## dried non-crystalline SiO2 featuring exposed, strained Si sites and free OH groups at an areal density of 1.4 nm⁻², reaction Hf(NMe2)4 → HfC4H12N2* + C2H6N* + C2H6N* (Hf(NMe2)4 = tetrakis(dimethylamido)hafnium) at a full inhibitor layer of butanethiol (bound by BuSH → C4H9S* + H*; 0.7 per nm²), simulation cell cross-section 1.45 nm²
ωB97M-V//r2SCAN+rVV10 results
remark: not checked against measurements; an unconfirmed saddle; one patch of a glass that a learned potential made; the slab has a lower form
transition-state energy (relative to the separated reactants): -1.39 eV
activation barrier (from the adsorbed state): 0.87 eV

## Si22C22O33H66 supercell representing low-k OSG (SiCOH) with one terminal methyl per Si, one Xe atom, transition state with closest guest–host pair Xe···H at 2.90 Å, in one cell's bottleneck centred 0.87 Å from the nearest atom of the glass without the guest
r2SCAN+rVV10 results
remark: the glass is a bond-switching model; a lower path may be missing
Bader charge of Xe: 0.04 e
largest displacement of an atom of the glass: 3.06 Å
strain energy of the glass: 0.57 eV

## organosilicate glass (SiCOH) with CH2 as a quarter of its bridges (modelled as Si32C16O48H32), reaction Si-O + HF → Si-F + H-O of one molecule with one Si-O bond, mean over 3 typical bonds
r2SCAN on r2SCAN+rVV10 geometries results
remark: the same calculation in r2SCAN+rVV10 missed its lab check on reaction energies; the glass is a bond-switching model
reaction energy (from the free gas and the empty glass, negative if favourable): 0.47 eV

## Mo_Hf defect in a free-standing 1T-HfSe2 monolayer
rev-vdW-DF2 results
most stable charge with Fermi level in mid gap: -1 e

## O interstitial near the amorphous HfO2/amorphous InGaZn4O7 interface, 1.9 Å into the amorphous HfO2 from interface 1, bonded to 2 Hf + 1 O at charge +2, bonded to 4 Hf at charge -2, Fermi level at the VBM of amorphous InGaZn4O7, against O2 molecules
HISS results
remark: one site in one model; not converged with the cell's size; not checked against measurements
formation energy (charge +2): -2.18 eV

## Cu2O(100) slab with 5.6 bridge-bonded OH per nm² (native Cu oxide model), reaction [C4H9O3P]H* + Ru(EtCp)2 → [C4H9O3P]Ru(EtCp)* + EtCpH (Ru(EtCp)2 = bis(ethylcyclopentadienyl)ruthenium) at a full inhibitor layer of butylphosphonic acid (bound by BuPO3H2 + OH* → PC4H10O3* + H2O; 5.6 per nm²), less one molecule per cell,, 1.43 nm² periodic slab, gas held at 10 Pa
transition-state theory on optB88-vdW//r2SCAN+rVV10 results
remark: not checked against measurements; from a constrained structure, not a true saddle; the reference layer relaxed to a lower form; with estimated vibrations
log10 of the rate constant of the reaction from the adsorbed state in s⁻¹ (250 °C): -35.3

## TiO2 in the rutile structure with Sn occupying 5 of the Ti sites in 8 formula units, single quasi-random configuration, unstressed, Imm2 (No. 44), undistorted rutile cell axes, a ≤ b
PBEsol on r2SCAN+rVV10 geometries results
remark: this method missed its lab check
optical permittivity along a: 5.19
optical permittivity along b: 5.19
optical permittivity along c: 6.00

## a-HfO2 with a surface OH coverage of 6.7 per nm², (cyclopentadienyl)tris(dimethylamido)hafnium adsorbed on a full inhibitor layer of trimethoxy(propyl)silane (bound by Si(nPr)(OMe)3 + H* → SiC5H13O2* + CH4O; 2.5 per nm²), less one molecule per cell,, 1.19 nm² periodic slab, gas held at 10 Pa
transition-state theory on r2SCAN+rVV10 results
remark: not checked against measurements; one patch of a glass that a learned potential made; with estimated vibrations
log10 of the equilibrium fractional coverage by the intact molecule, ignoring reactions (250 °C): -5.9